With r2SCAN+rVV10, we obtain for the reaction AsH2C(CH3)3(g) → AsHC(CH3)3* + H* (dissociative adsorption) at two top atoms that surface each other across a trough (bare Si and bare Si) on otherwise hydrogen-covered silicon (110) surface (1.25 nm² cell) (remark: this method missed its lab check on barriers; the saddle covers only part of the step) an activation energy relative to the initial point of the path of 0.26 eV, an energy of the transition state above the separated reactants of -0.69 eV and an Ea,rev of 1.95 eV.